First-principles data

compound & space group & case & functional & result \\
\hline
MnPd14Ag & P4/mmm & neutral Pd vacancy (site 3 of 5), 32-atom cell & r2SCAN & density of states within about 0.4 eV of the Fermi level 1.145 states/eV per atom; spin polarisation near the Fermi level -22.15 %; net spin moment of the cell 17.15 μB; largest spin moment on one atom 4.320 μB \\
cubic perovskite CsCdF3 & Pm-3m & Hg substituting for Cd, 1 in 7 & PBEsol & substitution energy 2.31 eV \\
Mg2CdZn2Se5 & R3m & (11-20) slab, 8.2 Å thick & r2SCAN+D3(BJ)-ATM & surface energy 0.52 J/m² \\
BaAgSbSe3 & P21/m & - & PBEsol & lowest optical phonon at the zone centre (negative if imaginary) 32.09 cm⁻¹ \\